AlAsIn3P3 (Amm2), -1.2% (010) biaxial strain
functional: PBEsol
remark: doubtful
ε(0): 13.3